formula & system & functional & remark & result \\
\hline
InAlP$_{2}$:Cd (P-4m2, [Cd] = 3.4×10²⁰ cm⁻³, 3.12% of In sites) & ordered alloy, periodic array of neutral dopants, at the undoped r2SCAN lattice, no spin-orbit coupling & DFT (r2SCAN) & the same calculation in HSE06 missed its lab check & calculated change in the gap between the host-like VBM and CBM on doping -0.041 eV \\
orthorhombic Hf$_{0.5}$Zr$_{0.5}$O$_{2}$(100)/amorphous Al$_{2}$O$_{3}$ stack & Hf atom (bonded to 6 O at 2.01 to 2.22 Å; 2.2 Å from the defect's centre; 1.1 Å into the orthorhombic Hf0.5Zr0.5O2 from the interface) at an O vacancy (charge +2; at the interface) in a stack & HSE06 ΔSCF & atoms' shifts narrowly missed their lab check; one small model of the interface; the alloy is an ordered stand-in; the frozen core made Hf's shifts 21% too large in test molecules & ΔE$_{B}$(Hf 4f) relative to the mean defect-free o-Hf$_{0.5}$Zr$_{0.5}$O$_{2}$ line 1.09 eV \\
diamond cubic Si & Sb-As pair (SbSi–AsSi), net spin 0 μB at charge +2 and 1 μB at charge +1 & HISS & the pair isn't bound at some charges; such values missed their lab check & vertical transition energy for radiative electron capture, initial charge state +2 0.33 eV; E$_{abs}$ for electron photoemission to the conduction band from q = +1 (vertical) 0.55 eV; E$_{em}$ for hole capture at q = +1 (vertical, if radiative) 0.87 eV; vertical excitation energy from the VBM to the defect level, initial charge state +2 1.09 eV \\
MoCl$_{4}$* → MoCl$_{3}$* + Cl* on Mo(110) precovered with 10.7 NH/nm² & 1.12 nm² cell & harmonic transition-state theory on RPBE//rev-vdW-DF2 & an adsorbed state may be short-lived; may be too fast, as any rise to the separated fragments isn't counted & lg(k$_{fwd}$/s⁻¹) at 200 °C 12.2; lg(k$_{fwd}$/s⁻¹) at 300 °C 12.3; lg(k$_{fwd}$/s⁻¹) at 400 °C 12.3 \\
one adsorbed Pb atom on an Fe(100) substrate & - & RPBE & - & d$_{min}$(adatom–Fe) at the saddle point of the lowest-energy hopping path 2.72 Å; transition-state height above the clean surface's topmost atom, for the lowest-barrier hop 2.42 Å; Bader charge at the transition state of the lowest-barrier hop 0.03 e; absolute Hirshfeld spin moment of the adatom at the saddle point of the easiest hop 0.54 μB \\
elementary reaction Ta(CH$_{3}$)NCl$_{2}$* + H* → TaNCl$_{2}$* + CH$_{4}$* on ε-TaN(10-11) with N termination & - & harmonic transition-state theory on r²SCAN+rVV10//rev-vdW-DF2 & the same calculation in rev-vdW-DF2 missed its lab check on barriers & log10 of the forward rate coefficient in s⁻¹ per surface site at 200 °C, for unit coverages of the reactants -6.7; log10 of the forward rate coefficient in s⁻¹ per surface site at 300 °C, for unit coverages of the reactants -3.3; log10 of the forward rate coefficient in s⁻¹ per surface site at 400 °C, for unit coverages of the reactants -0.9; log₁₀(k_−1/s⁻¹), reverse step, per site with θ = 1 for each reacting adsorbate, T = 300 °C -0.3 \\
amorphous In-Zn oxide (In:Zn = 5:1) & O atom (bonded to 3 In at 2.05 to 2.15 Å), defect-free, quenched sample 6 & r²SCAN with semicore states & such values missed their lab check; a learned potential made the glass & NQCC C_Q for ¹⁷O 4.27 MHz \\
hydroxylated β-Ga$_{2}$O$_{3}$(010) surface with 5.8 terminal and 5.8 bridging OH groups per nm² & C atom (in C9H21O3Ti; bonded to H, O and 2 C; C-O 1.44 Å, C-C 1.51 to 1.52 Å; one of 2 alike) of the adsorbed product of the step O-H* + Ti(OiPr)4 → O-Ti(OiPr)3* + iPrOH, coverage 0.73 per nm² & r²SCAN+rVV10 & the product may have lower forms & r(C-H) 1.09 Å; Δz above the uppermost heavy atom of the adsorbate-free surface 1.0 Å \\